crystal & space group & method & volume [Å³/atom] \\
\hline
Ni2NbAl & Fm-3m & PET-OMATPES (a learned potential that was trained on r²SCAN), at its own relaxed structure and not DFT's & 13.2 \\